DFT results

Formula & System & Method & Remark & Initial-state Zn 1s binding-energy shift (relative to its element's mean in the defect-free film) [eV] & Initial-state Zn 1s binding-energy shift (relative to the same atom without the defect) [eV] \\
\hline
gallium zinc oxide (amorphous, 1 Ga per 5 Zn) & Zn atom (with a share of the trapped electrons; neighbours O at 1.92, 1.99 and 2.26 Å; nearest metal Zn at 2.49 Å; 3.47 Å from the defect) at interstitial H (charge -1; as a hydroxyl; nearest metals Zn at 2.4 Å, Zn at 2.4 Å, Zn at 2.5 Å, Ga at 2.6 Å and Zn at 2.8 Å) & DFT (r2SCAN) & not checked against measurements; a learned potential made the glass; metals trap two of the electrons, and in HSE06 such forms are almost never as stable as charge +1; without the cell's charged background, about 0.2 eV higher per unit of positive charge; with the core hole its sign may differ & 0.80 & 0.76 \\
gallium zinc oxide (amorphous, 1 Ga per 2 Zn) & Zn atom (bonded to 4 O; 2.39 Å from the defect) (the higher in shift of 2 such) at interstitial H (charge -1; as a hydroxyl; nearest metals Zn at 2.4 Å, Zn at 2.4 Å, Zn at 2.4 Å, Zn at 2.7 Å and Ga at 2.9 Å) & DFT (r2SCAN) & not checked against measurements; a learned potential made the glass; it may ionize in a larger cell; metals trap two of the electrons, and in HSE06 such forms are almost never as stable as charge +1; includes a lasting rearrangement of the glass; without the cell's charged background, about 0.2 eV higher per unit of positive charge; with the core hole its sign may differ & 0.10 & 0.15 \\
indium zinc oxide (amorphous, 1 In per 2 Zn) & Zn atom (bonded to 4 O; 3.03 Å from the defect) at an O vacancy holding two H (charge 0; as two H on metals; the missing O was bonded to 2 In and 2 Zn; nearest metals In at 2.1 Å, Zn at 2.2 Å, Zn at 2.4 Å, In at 2.8 Å and Zn at 3.0 Å) & DFT (r2SCAN) & not checked against measurements; a learned potential made the glass; includes a lasting rearrangement of the glass; with the core hole its sign may differ & 0.34 & 0.01 \\
indium zinc oxide (amorphous, 1 In per 5 Zn) & Zn atom (bonded to 4 O; 3.25 Å from the defect) at interstitial H (charge -1; as H on metal; nearest metals Zn at 1.6 Å, Zn at 1.7 Å, Zn at 2.9 Å, Zn at 3.2 Å and Zn at 3.2 Å) & DFT (r2SCAN) & not checked against measurements; a learned potential made the glass; usually not the lowest form at this charge; includes a lasting rearrangement of the glass; without the cell's charged background, about 0.2 eV higher per unit of positive charge; with the core hole its sign may differ & -0.32 & -0.20 \\
amorphous multicomponent oxide with In, Ga and Zn cations in a mole ratio of 5:1:6 & Zn atom (bonded to 4 O; 3.57 Å from the defect) at an O vacancy holding two H (charge 0; as one H on metal and a hydroxyl; the missing O was bonded to 2 In and 1 Ga; nearest metals Ga at 1.9 Å, In at 2.3 Å, In at 2.5 Å, Zn at 3.2 Å and Zn at 3.8 Å) & DFT (r2SCAN) & not checked against measurements; a learned potential made the glass; it may ionize in a larger cell; with the core hole its sign may differ & 0.14 & 0.05 \\
amorphous multicomponent oxide with In, Ga and Zn cations in a mole ratio of 1:3:6 & Zn atom (bonded to 4 O; 3.49 Å from the defect) at an O vacancy (charge +2; the missing O was bonded to 2 Ga and 1 Zn; nearest metals Ga at 2.0 Å, Zn at 2.5 Å, Zn at 3.1 Å, Ga at 3.2 Å and Zn at 3.4 Å) & DFT (r2SCAN) & not checked against measurements; a learned potential made the glass; includes a lasting rearrangement of the glass; without the cell's charged background, about 0.2 eV higher per unit of positive charge; with the core hole its sign may differ & 0.10 & 0.08 \\
indium zinc oxide (amorphous, 1 In per 3 Zn) & Zn atom (bonded to 4 O; 3.40 Å from the defect) at an O vacancy (charge 0; the missing O was bonded to 1 In and 3 Zn; nearest metals Zn at 1.6 Å, Zn at 1.8 Å, Zn at 1.8 Å, In at 2.6 Å and Zn at 3.1 Å) & DFT (r2SCAN) & not checked against measurements; a learned potential made the glass; with the core hole its sign may differ & 0.17 & -0.01 \\
amorphous InGaZnO4 (cooled at 3 K/ps) & Zn atom (bonded to 4 O; 3.59 Å from the defect) at an O vacancy holding one H (charge +1; as H on metal; the missing O was bonded to 1 In, 1 Ga and 1 Zn; nearest metals Zn at 1.8 Å, In at 2.0 Å, Ga at 2.5 Å, Ga at 3.3 Å and In at 3.7 Å) & DFT (r2SCAN) & not checked against measurements; a learned potential made the glass; without the cell's charged background, about 0.2 eV higher per unit of positive charge; with the core hole its sign may differ & 0.12 & -0.07 \\